DFT results

According to HSE06 with spin–orbit coupling, wurtzite BP (P63mc) has an intrinsic S at 900 K of -184 uV/K.
According to HSE06 with spin–orbit coupling, Nb3 O6 Ti1 (R-3, rhombohedral) has a Seebeck coefficient Sa of the undoped material at 900 K of 312 uV/K and an intrinsic Seebeck coefficient along the c axis at 900 K of -599 uV/K.
According to HSE06 with spin–orbit coupling, Hg2 Se3 Zn1 (Cc, monoclinic) has a S (undoped, third-best conducting axis, 300 K) of -668 uV/K, a S (undoped, third-best conducting axis, 600 K) of -322 uV/K and a S (undoped, third-best conducting axis, 900 K) of -210 uV/K.
According to r2SCAN with spin–orbit coupling, ordered Mg0.2Cd0.8O (I-4, tetragonal) (remark: The undoped crystal's own electrons and holes change the coefficient by 10 μV/K or more up to 10¹⁸ per cm³ at 600 K and up to 10¹⁹ at 900 K, and the second set's often at heavier doping and lower temperature too. Those values, of which some even have their sign reversed, hang on the gap, and on giving electrons and holes the same relaxation time. r2SCAN usually makes a gap too narrow. HSE06 gives these bands a gap of 1.62 eV) has a Seebeck coefficient Sa of the undoped material at 600 K of -462 uV/K, a Seebeck coefficient Sa of the undoped material at 900 K of -304 uV/K, an intrinsic Seebeck coefficient along the c axis at 600 K of -452 uV/K and an intrinsic Seebeck coefficient along the c axis at 900 K of -296 uV/K.
According to HSE06 with spin–orbit coupling, ZrPdSn (F-43m) has an intrinsic S at 300 K of -337 uV/K, an intrinsic S at 600 K of -179 uV/K and an intrinsic S at 900 K of -123 uV/K.
At the r2SCAN with spin–orbit coupling level, Bi1 Sb3 Te6 (Cm, monoclinic) (remark: The undoped crystal's own electrons and holes change the coefficient by 10 μV/K or more up to 10¹⁸ per cm³ at 300 K, up to 10¹⁹ at 600 K and up to 10²⁰ at 900 K, and the second set's often at heavier doping and lower temperature too. Those values hang on the gap, and on giving electrons and holes the same relaxation time. r2SCAN usually makes a gap too narrow. HSE06 gives these bands a gap of 0.12 eV) shows a S (undoped, third-best conducting axis, 300 K) of 241 uV/K, a S (undoped, third-best conducting axis, 600 K) of 211 uV/K and a S (undoped, third-best conducting axis, 900 K) of 168 uV/K.
According to r2SCAN with spin–orbit coupling, chalcopyrite MgSiP2 has an intrinsic S at 900 K of -466 uV/K.
At the r2SCAN with spin–orbit coupling level, orthorhombic Cu2GeSe3 (remark: The undoped crystal's own electrons and holes change the coefficient by 10 μV/K or more up to 10²¹ per cm³ at 300 K, up to 10²¹ at 600 K and up to 10²¹ at 900 K, and the second set's often at heavier doping and lower temperature too. Those values, of which some even have their sign reversed, hang on the overlap, and on giving electrons and holes the same relaxation time. r2SCAN can close a real gap) shows a Seebeck coefficient Sa of the undoped material at 300 K of 1 uV/K, a Seebeck coefficient Sa of the undoped material at 600 K of -18 uV/K, a Seebeck coefficient Sa of the undoped material at 900 K of -32 uV/K, a Seebeck coefficient Sb of the undoped material at 300 K of -29 uV/K, a Seebeck coefficient Sb of the undoped material at 600 K of -39 uV/K and a Seebeck coefficient Sb of the undoped material at 900 K of -23 uV/K.
According to r2SCAN with spin–orbit coupling, ordered CaTe0.5Se0.25S0.25 (P2/m, monoclinic) has an intrinsic S at 900 K of -271 uV/K.
According to HSE06 with spin–orbit coupling, B1 N3 Sr3 (P4/mmm, tetragonal) has an intrinsic S at 900 K of -311 uV/K.
According to r2SCAN with spin–orbit coupling, Bi4O4Se3 (Amm2) (remark: The undoped crystal's own electrons and holes change the coefficient by 10 μV/K or more up to 10¹⁹ per cm³ at 600 K and up to 10¹⁹ at 900 K, and the second set's often at heavier doping and lower temperature too. Those values hang on the gap, and on giving electrons and holes the same relaxation time. r2SCAN usually makes a gap too narrow. HSE06 gives these bands a gap of 0.71 eV) has an intrinsic Seebeck coefficient along the c axis at 300 K of -804 uV/K, an intrinsic Seebeck coefficient along the c axis at 600 K of -487 uV/K and an intrinsic Seebeck coefficient along the c axis at 900 K of -375 uV/K.
At the r2SCAN with spin–orbit coupling level, Bi1 Ca4 N1 Te1 (Cmcm, orthorhombic) (remark: The undoped crystal's own electrons and holes change the coefficient by 10 μV/K or more up to 10¹⁸ per cm³ at 900 K, and the second set's often at heavier doping and lower temperature too. Those values hang on the gap, and on giving electrons and holes the same relaxation time. r2SCAN usually makes a gap too narrow. HSE06 gives these bands a gap of 0.87 eV) shows an intrinsic Seebeck coefficient along the c axis at 300 K of -57 uV/K, an intrinsic Seebeck coefficient along the c axis at 600 K of -82 uV/K and an intrinsic Seebeck coefficient along the c axis at 900 K of -75 uV/K.